Compound; Case; Theory; Remark; Lower bound on log10 of the ratio of the uptake rate on H-terminated Ge to that on SiO2 at 400 °C; Lower bound on log10 of the ratio of the uptake rate on H-terminated Ge to that on SiO2 at 500 °C; Lower bound on log10 of the ratio of the uptake rate on H-terminated Ge to that on SiO2 at 600 °C; Upper-bound log10 relative uptake rate on H-passivated Ge with respect to SiO2 at 400 °C; Upper-bound log10 relative uptake rate on H-passivated Ge with respect to SiO2 at 500 °C; Upper-bound log10 relative uptake rate on H-passivated Ge with respect to SiO2 at 600 °C
Ge(100)-(2×1), with one H on each dimer atom versus amorphous SiO2 with 4.1 OH per nm²; initial uptake of AsH3 with no inhibitor, precursor at 10 Pa; transition-state theory on ωB97M-V//r2SCAN+rVV10 (no better than guessing on published processes); "r2SCAN+rVV10 missed its lab check on sticking probabilities; first steps on ideal surfaces, not a film's selectivity; one patch of a glass that a learned potential made; the limits are for a further step that takes 1 s or no time; the slab has a lower form; this approach missed its lab check on selectivity; uptake on H-terminated Ge may be too low"; -0.6; -0.4; -0.3; 2.8; 2.5; 2.2